Computed values

ZrCu [Pm-3m] by PBE → average DOS within approximately ±0.2 eV of the Fermi level 1.423 states/eV per atom, mean carrier speed at the Fermi energy 2.876 10⁵ m/s
orthorhombic HfVRe [Imma] by PBEsol → average DOS within approximately ±0.2 eV of the Fermi level 0.510 states/eV per atom
hexagonal NbAl [P-6m2] by LAK → average DOS within approximately ±0.2 eV of the Fermi level 0.527 states/eV per atom, mean carrier speed at the Fermi energy 5.578 10⁵ m/s
orthorhombic NbSi [Cmmm] by PBE → average DOS within approximately ±0.2 eV of the Fermi level 0.531 states/eV per atom
Ag4SrP2 [R-3m] by PBE → average DOS within approximately ±0.2 eV of the Fermi level 0.093 states/eV per atom
NaCl-type cadmium telluride by LDA → average DOS within approximately ±0.2 eV of the Fermi level 0.480 states/eV per atom, mean carrier speed at the Fermi energy 5.503 10⁵ m/s
cubic vanadium carbide by PBEsol → average DOS within approximately ±0.2 eV of the Fermi level 0.551 states/eV per atom, mean carrier speed at the Fermi energy 4.747 10⁵ m/s
hexagonal NbFeB [P-62m] by revPBE → average DOS within approximately ±0.2 eV of the Fermi level 0.664 states/eV per atom, spin polarisation near the Fermi level 0.88 %
monoclinic Fe3CoMn3 [Cm], +0.5% isotropic strain within the (100) plane by PBE (remark: doubtful) → average DOS within approximately ±0.2 eV of the Fermi level 1.537 states/eV per atom
tetragonal Ba2HfMnO6 [P4/mmm] by PBE (remark: not the ground state; doubtful) → average DOS within approximately ±0.2 eV of the Fermi level 0.236 states/eV per atom, spin polarisation near the Fermi level 71.49 %
orthorhombic Ag3Zn3Ge2 [Pmm2], +0.8% isotropic strain within the (001) plane by r2SCAN → average DOS within approximately ±0.2 eV of the Fermi level 0.313 states/eV per atom, E_strain 0.604 meV per atom, mean in-plane stress σ∥ (positive = tensile) 0.588 GPa
trigonal BaSi2 [P-3m1] by PBE → average DOS within approximately ±0.2 eV of the Fermi level 0.334 states/eV per atom, mean carrier speed at the Fermi energy 5.755 10⁵ m/s, energy relative to the Pnma phase 18.35 meV per atom
Zr4C3 [R-3m], on the lattice of Nb4C3 by PBE+D3(BJ) → average DOS within approximately ±0.2 eV of the Fermi level 0.360 states/eV per atom
cubic Be4TiV [F-43m], +2.4% (110) biaxial strain, out-of-plane dimension fixed by PBEsol → average DOS within approximately ±0.2 eV of the Fermi level 0.724 states/eV per atom, spin polarisation near the Fermi level -47.52 %, maximum atom-resolved spin moment 1.417 Bohr magnetons, mean in-plane stress σ∥ (positive = tensile) 7.615 GPa
MoP [P-6m2], -1.6% uniaxial strain along [0001] by LDA → average DOS within approximately ±0.2 eV of the Fermi level 0.397 states/eV per atom, mean carrier speed at the Fermi energy 6.163 10⁵ m/s, E_strain 4.908 meV per atom, axial stress under uniaxial loading (tensile positive) -6.897 GPa
monoclinic SnPtTe4 [C2/m] by optB88-vdW → average DOS within approximately ±0.2 eV of the Fermi level 0.441 states/eV per atom
InSb [P4/mmm] by r2SCAN+rVV10 (remark: doubtful) → average DOS within approximately ±0.2 eV of the Fermi level 0.485 states/eV per atom, mean carrier speed at the Fermi energy 11.09 10⁵ m/s
trigonal Pd3TeSe5 [P3m1], lattice parameters set to Pt3TeSe5 values by optB86b-vdW → average DOS within approximately ±0.2 eV of the Fermi level 0.437 states/eV per atom
Pb3Ge2Si [P3m1] by MS2 → average DOS within approximately ±0.2 eV of the Fermi level 0.141 states/eV per atom
tetragonal ScNiO3 [P4mm], pressurized to 3 GPa by WC → average DOS within approximately ±0.2 eV of the Fermi level 0.278 states/eV per atom
orthorhombic NiRu [Pmm2], lattice parameters set to NiFe values by LDA → average DOS within approximately ±0.2 eV of the Fermi level 1.056 states/eV per atom
WC-type niobium nitride [P-6m2] by LDA → average DOS within approximately ±0.2 eV of the Fermi level 0.121 states/eV per atom
orthorhombic FeCoPdCu [Pmmm], -1.5% isotropic strain within the (001) plane by PBE → average DOS within approximately ±0.2 eV of the Fermi level 0.782 states/eV per atom, mean carrier speed at the Fermi energy 2.940 10⁵ m/s, spin polarisation near the Fermi level -59.89 %, maximum atom-resolved spin moment 2.916 Bohr magnetons
Li4NbO4 [I4/m], at 4 GPa by PBEsol → average DOS within approximately ±0.2 eV of the Fermi level 0.029 states/eV per atom
orthorhombic In3AlNSb3 [Pmm2], +1% (001) biaxial strain, out-of-plane dimension fixed by SCAN → average DOS within approximately ±0.2 eV of the Fermi level 0.167 states/eV per atom
orthorhombic PtPdSi2 [Pmn21], -0.8% isotropic strain within the (001) plane by PBEsol → average DOS within approximately ±0.2 eV of the Fermi level 0.230 states/eV per atom
hexagonal close-packed rhodium by PBE → average DOS within approximately ±0.2 eV of the Fermi level 1.743 states/eV per atom
iron(II) sulfide, free-standing 2D crystal by PBE → average DOS within approximately ±0.2 eV of the Fermi level 0.493 states/eV per atom
cubic AgAl [Fd-3m] by LDA → average DOS within approximately ±0.2 eV of the Fermi level 0.443 states/eV per atom, mean carrier speed at the Fermi energy 8.975 10⁵ m/s
Sn2CO [R-3m] by PBEsol → average DOS within approximately ±0.2 eV of the Fermi level 0.386 states/eV per atom, mean carrier speed at the Fermi energy 6.163 10⁵ m/s
orthorhombic MoZrTi2Si4 [Pmmm], lattice parameters set to HfZrTi2Si4 values by PBE → average DOS within approximately ±0.2 eV of the Fermi level 0.589 states/eV per atom
NbTi2Si2Ge [P2/m], +4.5% biaxial strain in the (001) plane, other dimensions held by r2SCAN → average DOS within approximately ±0.2 eV of the Fermi level 0.475 states/eV per atom, E_strain 57.60 meV per atom, mean in-plane stress σ∥ (positive = tensile) 12.21 GPa